DFT results

HSE06 gives a beryllium atom occupying a gallium lattice site paired with a magnesium atom occupying a gallium lattice site (Be_Ga–Mg_Ga) in alpha-gallium nitride (charge -1, spin 1/2, about C1 symmetry, nucleus: Ga with 4 N at 1.93 to 1.97 Å, 1.97 Å from the atom with the most spin) (remark: the isotropic part lacks core polarization) a principal ⁶⁹Ga hyperfine value (smallest in size) of -92.7 MHz, a principal ⁶⁹Ga hyperfine value (middle in size) of -97.6 MHz and a principal ⁶⁹Ga hyperfine value (largest in size) of -101 MHz.